Computed values

[optB88-vdW//rev-vdW-DF2] reaction Cu(hfac)(vtms)(g) + 1/2 AlH3(N(CH3)3)(g) → Cu(s) + 1/2 AlH2(hfac)(g) + 1/2 Hhfac(g) + vtms(g) + 1/2 N(CH3)3(g), Hhfac: hexafluoroacetylacetone (enol), hfac: hexafluoroacetylacetonate, vtms: vinyltrimethylsilane, SiC5H12 (remark: this method missed its lab check, putting depositions too far uphill): ΔE_rxn (electronic) = -0.43 eV, ΔG_rxn (200 °C, each gas at 1 bar) = -1.29 eV, ΔG_rxn (300 °C, each gas at 1 bar) = -1.46 eV, ΔG_rxn (400 °C, each gas at 1 bar) = -1.63 eV
[RPBE//rev-vdW-DF2] the reaction Ni(acac)2(g) + 12 N2O(g) → Ni(s) + 6 CO2(g) + 4 CO(g) + 7 H2(g) + 12 N2(g), acac: acetylacetonate (remark: this method missed its lab check, putting depositions too far uphill): ΔE_rxn (electronic) = -22.93 eV, ΔG_rxn (200 °C, each gas at 1 bar) = -35.83 eV, ΔG_rxn (300 °C, each gas at 1 bar) = -38.07 eV, ΔG_rxn (400 °C, each gas at 1 bar) = -40.34 eV
[r2SCAN+rVV10//rev-vdW-DF2] reaction WH2Cp2(g) → W(s) + 5/3 CHCCHCHCCH(g) + 8/3 H2(g) (remark: this method missed its lab check, putting depositions too far uphill): ΔE_rxn (electronic) = 7.39 eV, ΔG_rxn (200 °C, each gas at 1 bar) = 4.13 eV, ΔG_rxn (300 °C, each gas at 1 bar) = 3.56 eV, ΔG_rxn (400 °C, each gas at 1 bar) = 2.98 eV
[optB88-vdW//rev-vdW-DF2] reaction MoOCl4(g) + 3 HCOOH(g) → Mo(s) + 3 CO2(g) + 4 HCl(g) + H2O(g) (remark: this method missed its lab check, putting depositions too far uphill): ΔE_rxn (electronic) = 1.05 eV, ΔG_rxn (200 °C, each gas at 1 bar) = -1.73 eV, ΔG_rxn (300 °C, each gas at 1 bar) = -2.23 eV, ΔG_rxn (400 °C, each gas at 1 bar) = -2.73 eV